Simulation summary

solid Ga(py)Cl3, molecular crystal, space group P21/c, 4 formula units per primitive cell by rev-vdW-DF2 => ⟨Ga–Cl⟩ 2.181 Å, ⟨Ga–N⟩ 1.987 Å, closest approach of chlorine and hydrogen atoms in different molecules 2.67 Å, closest approach of chlorine and nitrogen atoms in different molecules 3.37 Å, closest approach of chlorine and carbon atoms in different molecules 3.48 Å, closest approach of gallium and chlorine atoms in different molecules 4.12 Å
solid Ga(C8H14NO)Cl2 (C8H14NO has SMILES CC([O-])=CC(C)=NC(C)C), molecular crystal, space group P21/c, 4 formula units per primitive cell by rev-vdW-DF2 => ⟨Ga–Cl⟩ 2.188 Å, ⟨Ga–O⟩ 1.877 Å, ⟨Ga–N⟩ 1.928 Å, closest approach of chlorine and hydrogen atoms in different molecules 2.83 Å, smallest intermolecular H–H separation 2.33 Å, closest approach of oxygen and hydrogen atoms in different molecules 2.66 Å